Simulation summary

Task: estimate the r²SCAN result for orthorhombic HfGe6C7 (Imm2, #44).
Answer: mean electron effective mass 0.38 electron masses